{"formula": "nitrogen on the oxygen site near the Al2SiO5/GaN(0001) interface", "case": "0.8 Å inside the amorphous Al2SiO5 from interface 1, where it meets the Ga face (0001) of GaN, site with bonds to 2 Al and 1 Ga", "xc": "HSE", "remark": "one site in one model", "total spin moment in charge state +2 [μ_B]": 1, "shortest bond length of the N atom, to O, charge state +2 [Å]": 1.385, "Q(N) from IAO analysis, charge state +2 [e]": -0.30, "largest atomic Hirshfeld spin population, on N, charge state +2 [μ_B]": 0.64}
{"formula": "Nb in place of one Ti atom 0.4 Å below the Si/Ti-terminated TiSi(210) surface", "case": "axes b < c < a", "xc": "RPBE on rescaled rev-vdW-DF2 geometries", "remark": "the same calculation in rev-vdW-DF2 missed its lab check on pure metals", "energy to replace one titanium atom with niobium using the elemental solids as reservoirs [eV]": 0.32, "seg. energy (ref. like site at depth 5.1 Å, negative favors this site) [eV]": 0.12}
{"formula": "tetragonal (P42/nmc) HfO2", "case": "clamped to the polar phase's (101) plane at +3% biaxial strain, in its own lowest orientation", "xc": "DFT-LDA", "remark": "the same calculation in r2SCAN+rVV10 missed its lab check; the tetragonal cell is distorted, and is tetragonal only on average", "total energy difference with respect to the Pca2_1 ferroelectric film [meV per formula unit]": 21.7}
{"formula": "wurtzite AlN", "case": "Ag substitutional on Al (AgAl), Q = 0, S = 1, ~C1", "xc": "HSE", "total net spin on silver atoms [electrons]": 0.46, "total net spin on aluminum atoms [electrons]": 0.03, "total net spin on nitrogen atoms [electrons]": 1.51}
{"formula": "α-cristobalite SiO2(101) surface with 4.9 single silanol groups per nm²", "case": "band of the O-H stretch of hydrogen-bonded OH bonded to Si (the 2nd highest in wavenumber of 4 such; one mode per cell) at the reacting site before the step Si-O-H* + HfCl4 → Si-O-HfCl3* + HCl (earlier: SiCl4 binds at O-H and loses Cl as HCl, then H2O replaces the grafted group's Cl with OH, releasing HCl (three times)), in-plane cell area of 1.6 nm²", "xc": "GGA-PBEsol", "remark": "not checked against measurements; rough, from few k-points", "absolute IR intensity A per cell (E ∥ surface, both directions summed) [km/mol]": 1400}
{"formula": "Mo2N", "sg": "I41/amd", "case": "substrate-free layer, 0.21 nm thick, parallel to the (100) plane, 1 atom thick, at 300 K, current in the [001] direction", "xc": "r²SCAN", "remark": "not checked against measurements; magnetic here, unlike the bulk, perhaps spuriously", "ballistic conductance per unit width for a Fermi level shift of -0.2 eV [G₀/nm]": 2.83, "ballistic conductance per unit width for a Fermi level shift of -0.1 eV [G₀/nm]": 3.16, "ballistic conductance per unit width for a Fermi level shift of +0.1 eV [G₀/nm]": 1.91, "ballistic conductance per unit width for a Fermi level shift of +0.2 eV [G₀/nm]": 1.01}
{"formula": "Os", "sg": "P63/mmc", "case": "N interstitial (N(i)), NH3/H2 atmosphere at 1 bar per gas, in the absence of compound formation", "xc": "RPBE on rescaled r2SCAN geometries", "remark": "the same calculation in r2SCAN missed its lab check on heats of solution", "log10 of the nitrogen solubility (atoms per host atom) at 100 °C": -53.1, "log10 of the nitrogen solubility (atoms per host atom) at 400 °C": -28.9, "log10 of the nitrogen solubility (atoms per host atom) at 800 °C": -17.6}
{"formula": "first transition state in the aqueous cleavage of the Ge-Ge bond of GeH2-Ge on an edge of a ten-atom cage cut from germanium and capped with H, as on a (100) face (a cluster model of germanium) by OH⁻", "case": "3 further explicit waters, etchant at 1 mol/L, direct path with no adduct; at this point: Ge-O forms, Ge-Ge breaks and H transfer", "xc": "ωB97M-V/SMD//B3LYP-D4", "Wiberg bond order (WBO) of the germanium–germanium bond to the leaving group": 0.58, "IAO net charge q(Ge) of the central atom [e]": 0.47, "net atomic charge of the leaving Ge from IAO population analysis [e]": -0.20, "Wiberg bond index of the forming Ge–O bond": 0.40}
{"formula": "substitutional chlorine impurity (Cl_O) in an amorphous oxide of In and Ga in the atomic ratio 1:5", "case": "mean value over the sites", "xc": "DD-PBE0", "remark": "a learned potential made the glass; not checked against measurements; some of its traps are shallow in r2SCAN, and may ionise in a larger cell", "(+1/-1) CTL below the CBM [eV]": -0.05}
{"formula": "paraguanajuatite (Bi2Se3)", "case": "Ni interstitial (Ni(i))", "xc": "r2SCAN+rVV10 with HSE06 band edges", "remark": "a lower state may be missing; a charge may not be stable; this method missed its lab check on levels", "ZPL for capture of a valence-band hole (initial charge state +1) [eV]": 0.58}
{"formula": "planar-constrained hexagonal h-GaN with 8.33% of the cations replaced by Ca and 8.33% by Ti", "case": "on a wurtzite-phase (0001) template at +2% epitaxial strain, single quasirandom Ga40Ca4Ti4N48 supercell", "xc": "r2SCAN+rVV10", "effective coordination number of Ga": 3.3, "average bond length of Ga [Å]": 1.907, "effective coordination number of Ca": 4.4, "average bond length of Ca [Å]": 2.213, "effective coordination number of Ti": 4.1, "average bond length of Ti [Å]": 1.954}
{"formula": "hydroxylated monoclinic ZrO2(-111), with 4.5 bridging OH per nm²", "case": "reaction O-Zr(C5H5)(NMe2)2* → O-ZrH(C5H5)(NMe2)* + MeN=CH2 (β-hydride elimination; following O-H* + ZrCp(NMe2)3 → O-Zr(C5H5)(NMe2)2* + HNMe2; the grafted Zr is bonded to two O of the surface), 1.33 nm² cell", "xc": "transition-state theory on RPBE//r2SCAN+rVV10", "remark": "not checked against measurements; a lower path may exist; the saddle may be that of another motion", "log₁₀ of the first-order rate constant for barrier crossing at 100 °C, in s⁻¹": -10.3, "log₁₀ of the first-order rate constant for barrier crossing at 200 °C, in s⁻¹": -5.3, "log₁₀ of the first-order rate constant for barrier crossing at 300 °C, in s⁻¹": -1.9, "log₁₀ of the first-order rate constant for barrier crossing at 400 °C, in s⁻¹": 0.4}
{"formula": "hexagonal La2O3", "case": "Ge–vacancy complex (GeLa–VLa), charge -1, spin 1/2, about C1 symmetry, nucleus: O with 5 La at 2.59 to 2.88 Å and 3 O at 2.66 to 2.97 Å, with the most spin", "xc": "PBEsol on HSE06 geometries", "remark": "this charge is never the stable one", "isotropic ¹⁷O HFCC [MHz]": -25.9, "electron–nuclear dipolar coupling constant T for ¹⁷O (A∥ = A_iso + 2T) [MHz]": -89.5, "¹⁷O CQ [MHz]": -10.2, "net spin within the atom's Voronoi cell [electrons]": 0.620}
{"formula": "amorphous In-Ga-Zn oxide (In:Ga:Zn = 2:3:1)", "case": "H atom (of a hydroxyl; nearest O at 0.974 and 2.18 Å; its O has Ga at 1.97 Å (which has 5 O), Ga at 1.97 Å (5 O)) at interstitial H (charge +1; as a hydroxyl; nearest metals Ga at 2.4 Å, Ga at 2.5 Å, Ga at 2.9 Å, Ga at 2.9 Å and In at 3.4 Å)", "xc": "HSE06 on r2SCAN geometries", "remark": "such values missed their lab check, which had only other elements; a learned potential made the glass", "²H quadrupole coupling C_Q (eQV_zz/h) [MHz]": 0.274, "asymmetry ηQ of the quadrupole coupling tensor": 0.05}
{"formula": "gaseous GeCl2(OiPr)", "case": "name: dichloro(isopropoxo)germanium", "xc": "G0W0@ωB97X-D3(BJ)//ωB97X-D3(BJ)", "remark": "not checked against measurements", "EB of occupied level 1 (numbered from the HOMO, degenerate levels grouped) [eV]": 9.2, "EB of occupied level 2 (numbered from the HOMO, degenerate levels grouped) [eV]": 11.0, "EB of occupied level 3 (numbered from the HOMO, degenerate levels grouped) [eV]": 11.2, "EB of occupied level 4 (numbered from the HOMO, degenerate levels grouped) [eV]": 11.5, "EB of occupied level 5 (numbered from the HOMO, degenerate levels grouped) [eV]": 11.8, "EB of occupied level 6 (numbered from the HOMO, degenerate levels grouped) [eV]": 11.9}
{"formula": "reaction Al(CH3)3* → Al(CH3)2* + CH3* on Al-terminated γ-TiAl(110) precovered with 17.5 F per nm²", "case": "in-plane cell area 1.37 nm²", "xc": "r2SCAN+rVV10//rev-vdW-DF2", "remark": "the same calculation in rev-vdW-DF2 missed its lab check on clean surfaces' barriers; the surface itself rearranges; an adsorbed state may be short-lived; the layer has a lower arrangement that the search missed; the barrier may be too high, as the path starts above the reactants' lowest state; the search may have missed a lower arrangement of the layer; may include a further rebuilding of the surface; the slab's lower magnetic state isn't used", "forward activation barrier from the adsorbed reactant [eV]": 0.60}